- single Mo adatom on bare C54-TiSi2(001): r2SCAN+rVV10 (remark: this method missed its lab check on barriers; the search for paths was incomplete; a lower route may have been missed; the adatom is metastable, as it's lower once it enters or rearranges the surface; it may sink or react before it hops; probably depends on the cell's size; the program warned about an electronic state; the thin slab distorts; the surface is metastable, as it has a lower form) hopping diffusion barrier in the easiest direction 0.421 eV
- aqueous half-reaction [TeOF3(OH)2]⁻ + 2 H⁺ + 2 e⁻ ⇌ [TeF3(OH)2]⁻ + H2O: PBE0-D3(BJ)/SMD//B3LYP-D4 with no outer waters (remark: the same calculation in ωB97M-V/SMD missed its lab check; the method's mean absolute error on like measurements is 0.38 V) standard reduction potential vs SHE 1.18 V
- bare (111)-oriented copper surface, C atom (in C8H13Pt; bonded to 3 C and Pt) of the adsorbed product of the step Pt(MeCp)Me3 → Pt(MeCp)Me2* + Me*, coverage 1.14 per nm²: RPBE ΔSCF on r2SCAN+rVV10 geometries (remark: its lab check passed, but had no case like this; the product may have lower forms) core-level C 1s binding energy (from the Fermi level, calibrated to one measured line) 284.96 eV
- zinc-blende gallium(III) phosphide (space group F-43m), Au_i center, in the lowest form on its migration path: DFT (PBEsol) (remark: a rival form or path lies close; not checked against measurements) relaxation volume (charge +1, Fermi level at the valence band top) 23.3 Å³, relaxation volume (charge +1, Fermi level at the conduction band bottom) 19.9 Å³
- the reaction HCl* → Cl* + H* on Rh(211) precovered with 5.6 Cl per nm², 1.07 nm² cell: harmonic transition-state theory on optB88-vdW//rev-vdW-DF2 (remark: the same calculation in rev-vdW-DF2 missed its lab check on clean surfaces' barriers; any barrier to entering the layer is left out) log10 of the reaction probability per collision from the gas (300 °C, if the layer doesn't block it) 0.0
- bare (111)-oriented nickel surface, ordered monolayer of the phosphonic acid C11H23O3P (R-PO(OH)2 → RPO3H* + ½ H2, R = undec-10-enyl), 3.85 molecules per nm², 1 per cell: BEEF-vdW on rev-vdW-DF2 geometries (remark: not checked against measurements; uncertain by about 0.2 μB) change in the ferromagnetic slab's spin moment on coating 0.2 μB per molecule
- an extra Ag atom in amorphous ZrSiO4, charge +1, mean over cells: r2SCAN meta-GGA (remark: a learned potential made the glass) Bader charge of Ag (at the transition state of migration) 0.65 e, net spin moment (at the transition state of migration) 0.0 μB, distance from Ag to its nearest atom (at the transition state of migration) 2.19 Å, strain energy of the glass (at the transition state of migration) 0.86 eV
- elementary step H2O* → OH* + H* over Mo(321) in the presence of 1.2 adsorbed PhEt molecules per nm², 1.67 nm² cell, PhEt: ethylbenzene: r2SCAN+rVV10//rev-vdW-DF2 (remark: not checked against measurements) reaction energy (each species adsorbed separately) -1.95 eV